First-principles data

1. Gd2Ti2O7 pyrochlore(110) surface: RPBE adsorption energy of O by RPBE 2.51 eV
2. Cu1 Ge2 Zr1(112) surface in No. 129: RPBE adsorption energy of O by RPBE -0.56 eV, adsorption energy of CO by RPBE -0.95 eV, adsorption energy of O less that of CO by RPBE 0.40 eV